At the MACE-MPA-0 (machine-learned potential) level, ZrGeO4 (space group P21/c) shows a formation energy of -2.56 eV/atom.

At the PET-MAD-S 1.6 (machine-learned potential) level, ZrInAl2 (space group I-4m2) shows a formation energy of -0.42 eV/atom.

According to LDA, Ru₄NiSi₅ (space group C2/m, #12) (remark: doubtful: it includes the strain energy of another functional's geometry) has a formation energy of -0.57 eV/atom.

According to OFR2, PdIn₂ (space group I4/mcm, #140) has a formation energy of -0.42 eV/atom.

According to PET-OMat-S (machine-learned potential), Hf2CoN2 (space group I4/mmm) has a formation energy of -1.45 eV/atom.

According to HSE, Sr2UCu2S5 (space group C2/m) (remark: doubtful: it includes the strain energy of another functional's geometry) has a formation energy of -1.67 eV/atom.

According to r²SCAN, ordered Zn₀.₇₅Hg₀.₂₅Se₀.₅Te₀.₅ (space group Cm, #8) has a formation energy of -0.56 eV/atom.

At the GGA-PBEsol level, Ni₁₅In₄Sn (space group P4/mmm, #123) shows a formation energy of -0.10 eV/atom.

According to GGA-PBEsol, AgZn2BO4 (space group I-42m) has a formation energy of -1.53 eV/atom.

According to HSE, Ba4Sr4Si3Ge (space group P-43m) has a formation energy of -0.41 eV/atom.

At the GGA-PBEsol level, ordered Mn₄OsSi₀.₅Ge₀.₅ (space group C2/m, #12) (remark: doubtful: it relaxed to a cell whose proportions differ from the given one's by over 8%) shows a formation energy of -0.02 eV/atom.

According to HSE, Ni₃RhAg₂Cu₆ (space group I4mm, #107) (remark: doubtful: it includes the strain energy of another functional's geometry) has a formation energy of 0.07 eV/atom.

At the LDA level, Al₂NP (space group Cm, #8) (remark: doubtful: it includes the strain energy of another functional's geometry) shows a formation energy of -0.98 eV/atom.

At the GGA-PBEsol level, Sr2Rh4ZnSn3 (space group P-4m2) shows a formation energy of -0.58 eV/atom.

At the OFR2 level, ordered Ta₀.₈₇₅Nb₀.₁₂₅N (space group P6̄m2, #187) (remark: doubtful: it includes the strain energy of another functional's geometry) shows a formation energy of -1.30 eV/atom.

At the MS-B86bl level, ordered InP₀.₅As₀.₅ (space group P6̄m2, #187) (remark: doubtful: it includes the strain energy of another functional's geometry) shows a formation energy of 0.06 eV/atom.

At the rSCAN level, Cs2CdGeS3O (space group P1) (remark: doubtful: it includes the strain energy of another functional's geometry) shows a formation energy of -1.17 eV/atom.

At the SevenNet-0 (machine-learned potential) level, Hf3Ti2S5Se5 (space group Cm) (remark: doubtful: it includes the strain energy of another functional's geometry) shows a formation energy of -1.35 eV/atom.

At the GGA-PBEsol level, Ca₈Y (space group I4/mmm, #139) shows a formation energy of 0.06 eV/atom.

At the LDA level, YLuO₃ (space group Pnma, #62) (remark: doubtful: it includes the strain energy of another functional's geometry) shows a formation energy of -3.85 eV/atom.

At the GGA-PBEsol level, ordered PbS₀.₅Se₀.₂₅Te₀.₂₅ (space group R3̄m, #166) shows a formation energy of -0.50 eV/atom.

According to HSE, Sc3MnS4 (space group Pm-3m) (remark: doubtful: it includes the strain energy of another functional's geometry) has a formation energy of -1.77 eV/atom.

At the GGA-PBEsol level, Nb5VCoRh (space group Pmm2) shows a formation energy of -0.16 eV/atom.

At the SevenNet-0 (machine-learned potential) level, calcium orthogermanate (space group Fddd, #70) shows a formation energy of -2.61 eV/atom.